Computed values

Mg₄ZnO₅ (I4/mmm) by PBEsol => calculated smallest direct gap 3.346 eV